Computed values

compound  symmetry  system  method  remark  substitution energy [eV]
rhombohedral La2PtAl  No. 160  point defect Ga_Al, site fraction 1/8  PBEsol  -  -0.22
L21 NbRu2Al  -  point defect W_Nb, site fraction 1/8  r²SCAN+rVV10  -  1.32
monoclinic La2O3  No. 12  point defect N_O (6-fold site), -1% biaxial strain in the (11-20) plane, 1/18 doping  PBEsol  -  5.35
AlB2-type NbB2  No. 191  point defect Y_Nb, site fraction 1/8  r2SCAN  doubtful  0.17
super-Cmcm InSb  -  point defect Na_In (site 1 of 2), site fraction 1/12  SG4  doubtful: it includes the strain energy of another functional's geometry  0.12
Zr2Ta2WC5  C2/m  Hf substituting for Zr, 1 in 6  r2SCAN  -  -0.11
monoclinic Sc4CNSe2  No. 10  point defect Ta_Sc (next to 2 C and 1 N), site fraction 1/16  r2SCAN  -  1.72
Y2Cu3InGa4  C222  Al substituting for Ga (site 1 of 3), 1 in 12  PBEsol  -  0.00
Cd4S3Se  C2/m  Br substituting for S (site 2 of 2), 1 in 12  PBEsol  -  -0.52
monoclinic Hg2Zn2SeTe3  No. 6  point defect I_Se (site 1 of 2), site fraction 1/4  LDA  doubtful: it includes the strain energy of another functional's geometry  0.42
SrMnF5  C2/c  S substituting for F (site 1 of 3), 1 in 20  HSE06  not the ground state  5.00
orthorhombic La2AuCu4Sn3  No. 21  point defect Li_Cu (site 1 of 3), site fraction 1/12  PBEsol  -  -0.31
triclinic Rh3Ga5  No. 2  point defect Cd_Ga (site 3 of 5), site fraction 1/20  r²SCAN+SOC  doubtful: it includes the strain energy of another functional's geometry  1.05
trigonal Ba2Si  No. 157  point defect Bi_Si (3-fold site), site fraction 1/9  LDA  doubtful: it includes the strain energy of another functional's geometry  -1.43
triclinic LaAg9Zn3  No. 2  point defect Pb_Ag (10-fold site), site fraction 1/18  LDA  doubtful: it includes the strain energy of another functional's geometry  0.52
Sn3PtS7Se  Cm  Sb substituting for Sn (next to 6 S), 1 in 6  r2SCAN  -  1.27
tetragonal LaScPd6  No. 123  point defect Au_Pd (next to 8 Pd and 4 Sc), site fraction 1/24  SevenNet-0 (machine-learned potential)  -  0.04
orthorhombic LaPdCuSn2  No. 67  point defect Pt_Pd, site fraction 1/6  HSE06  -  -0.26
rhombohedral Sc2AsS  No. 166  point defect La_Sc, site fraction 1/14  OFR2  doubtful: it includes the strain energy of another functional's geometry  0.10
tetragonal Ti8MnCu3  No. 123  point defect Pt_Cu (site 1 of 2), site fraction 1/12  SevenNet-0 (machine-learned potential)  -  -1.49
Ga4N2PAs  Amm2  Sb substituting for As, 1 in 6  MS0  doubtful: it includes the strain energy of another functional's geometry  1.74
monoclinic In3AlAs2Sb2  No. 8  point defect Ge_Sb (site 1 of 4), site fraction 1/8  r²SCAN+D3(BJ)-ATM  doubtful: it includes the strain energy of another functional's geometry  0.86
ZnO  -  point defect Nb_Zn, site fraction 1/18  HSE06  doubtful: it includes the strain energy of another functional's geometry  1.01
triclinic In2Ga5P6As  No. 1  point defect Pb_In (next to 2 As and 2 P), site fraction 1/4  r²SCAN+rVV10  -  1.82
alpha′-Ag3In  -  point defect Mn_In, site fraction 1/8  LDA  doubtful: it includes the strain energy of another functional's geometry  1.56
rhombohedral Sc4Pt3Ag  No. 166  point defect Ti_Sc (8-fold site), site fraction 1/16  r²SCAN+SOC  doubtful: it includes the strain energy of another functional's geometry  0.87
AlB2-type ZrB2  No. 191  point defect Au_Zr, site fraction 1/8  r2SCAN  -  6.59
monoclinic Zr2Ta2MoC5  No. 8  point defect Sn_Ta (site 1 of 2), site fraction 1/6  mBEEF  doubtful: it includes the strain energy of another functional's geometry  5.46
monoclinic CaWO4  No. 15  point defect Hf_Ca, site fraction 1/4  SOGGA  -  1.38
trigonal In7GaSe4S4  No. 156  point defect I_S (site 2 of 4), site fraction 1/12  LDA  doubtful: it includes the strain energy of another functional's geometry  1.08
monoclinic Cr7Se8  No. 12  point defect S_Se (site 1 of 3), site fraction 1/16  PBEsol  -  -0.45
tetragonal LuGe2TaO8  No. 82  point defect N_O (site 2 of 2), site fraction 1/16  r²SCAN+rVV10  -  4.65